Simulation summary

r²SCAN+U gives InU3O10 (P-1) a stiffness coefficient c45 of 15.4 GPa, a stiffness coefficient c46 of -33.4 GPa and a stiffness coefficient c56 of -43.2 GPa.